{"formula": "BeAlB", "sg": "F-43m", "xc": "DFT-r2SCAN", "D_calc [g/cc]": 2.56, "formation energy with respect to competing phases [meV/atom]": -31, "cohesion energy [eV per atom]": 4.61, "total density of states (TDOS) at EF [per eV per atom]": 0.01}
{"formula": "Sr2GdCu3O7", "sg": "Pmmm", "xc": "r2SCAN+U", "enthalpy of formation [eV per atom]": -2.1}